1. Si2TiZr (P21/m), +1.6% biaxial strain parallel to (001): GGA-PBE longest distance from Si to its first shell of neighbours 2.888 Å, strain normal to the (001) plane -1.293 %
2. Zn4SiGe3N8 (P1), +1.2% uniaxial strain along [010]: r²SCAN longest distance from Si to its first shell of neighbours 1.784 Å, mean transverse strain -0.293 %
3. Ni3PdSi4 (Pm), +1.5% biaxial strain parallel to (100): GGA-PBE longest distance from Si to its first shell of neighbours 2.779 Å, strain normal to the (100) plane -1.160 %
4. Fe2O4Si (Fmm2): LDA longest distance from Si to its first shell of neighbours 1.640 Å
5. Si8Ti3Zr (Amm2), uniaxial [100] strain of -1.5%: r²SCAN longest distance from Si to its first shell of neighbours 3.151 Å, mean transverse strain 0.399 %
6. In4SiO8 (C2/m), at 3 GPa: r²SCAN longest distance from Si to its first shell of neighbours 1.695 Å, change in volume -4.095 %
7. Mo3RuSi8 (Cmmm), uniaxial [010] strain of +2%: GGA-PBEsol longest distance from Si to its first shell of neighbours 2.610 Å, mean transverse strain -0.529 %
8. GePd2Si (Pmn21), -2% biaxial strain parallel to (010): GGA-PBEsol longest distance from Si to its first shell of neighbours 2.876 Å, strain normal to the (010) plane 2.451 %
9. SiSe2 (Ibam), +0.75% biaxial strain in the (100) plane: PBE+D3(BJ) longest distance from Si to its first shell of neighbours 2.299 Å, strain normal to the (100) plane -0.414 %
10. FeB-type SiTi: LDA longest distance from Si to its first shell of neighbours 2.725 Å
11. WMoSi4 (P2), +3% uniaxial strain along [100]: GGA-PBEsol longest distance from Si to its first shell of neighbours 2.728 Å, mean transverse strain -0.537 %
12. PbSiZr2 (Pmn21), uniaxial [010] strain of -3%: GGA-PBEsol longest distance from Si to its first shell of neighbours 2.837 Å, mean transverse strain 0.953 %
13. Si2Sn (Cm), uniaxial [100] strain of +1.2%: GGA-PBEsol longest distance from Si to its first shell of neighbours 2.595 Å, mean transverse strain -0.301 %
14. orthorhombic tridymite (O2Si) (C2221), uniaxial [010] strain of -4.5%: GGA-PBE longest distance from Si to its first shell of neighbours 1.627 Å, mean transverse strain 1.524 %
15. LuScSi2O7 (C2), -1.5% biaxial strain in the (001) plane: GGA-PBEsol longest distance from Si to its first shell of neighbours 1.641 Å, strain normal to the (001) plane 1.581 %
16. IrSi2Tb (Immm): GGA-PBE longest distance from Si to its first shell of neighbours 2.653 Å
17. HfTiSi4 (Amm2), -1.5% biaxial strain in the (001) plane: GGA-PBE longest distance from Si to its first shell of neighbours 2.800 Å, strain normal to the (001) plane 1.301 %
18. MoSi4Ti3 (Pmmm), -2.25% biaxial strain parallel to (010): GGA-PBEsol longest distance from Si to its first shell of neighbours 2.889 Å, strain normal to the (010) plane 2.914 %
19. ZrTi3Si3Ge (Pm), +0.75% biaxial strain in the (010) plane: GGA-PBEsol longest distance from Si to its first shell of neighbours 2.874 Å, strain normal to the (010) plane -0.564 %
20. Ge3N8Si2Sn (Pm), +1.5% biaxial strain parallel to (001): LDA longest distance from Si to its first shell of neighbours 1.828 Å, strain normal to the (001) plane -0.998 %
21. IrSiTi (Pnma), uniaxial [010] strain of +2.4%: GGA-PBEsol longest distance from Si to its first shell of neighbours 2.731 Å, mean transverse strain -0.747 %
22. Si4TaTi (Amm2), +1.5% biaxial strain parallel to (001): GGA-PBEsol longest distance from Si to its first shell of neighbours 2.766 Å, strain normal to the (001) plane -1.434 %
23. Ge2Si6TaTi2V (C2), uniaxial [010] strain of -2%: GGA-PBEsol longest distance from Si to its first shell of neighbours 3.249 Å, mean transverse strain 0.201 %
24. C49-Si2Ti, +1.5% biaxial strain parallel to (010): GGA-PBE longest distance from Si to its first shell of neighbours 2.824 Å, strain normal to the (010) plane -0.921 %